{"formula": "polar orthorhombic HfO2", "sg": "#29", "case": "carbon at the oxygen position adjacent to an oxygen monovacancy, charge +1, spin 1/2, on the O site with 4 Hf at a mean 2.18 Å and the O site with 4 Hf at a mean 2.18 Å, about C1 symmetry, nucleus: Hf with 6 O at 2.06 to 2.34 Å and 1 C at 2.44 Å, 2.44 Å from the atom with the most spin", "xc": "HSE", "remark": "this charge is never the stable one; the electron may be partly the host's own; the isotropic part lacks core polarization", "¹⁷⁷Hf HFC principal value A_ii (lowest in magnitude) [MHz]": 25.9, "principal component of A(¹⁷⁷Hf) with the second-largest magnitude [MHz]": 26.6, "¹⁷⁷Hf HFC principal value A_ii (greatest in magnitude) [MHz]": 48.6}